Crystal & Space group & Theory & Bulk modulus B [GPa] \\
\hline
Fr$_2$Rb$_2$Cu$_3$AgTe$_4$ & Cm & PBEsol & 31 \\
Ni$_2$Si$_3$ & P6$_3$/mmc & PBEsol & 173 \\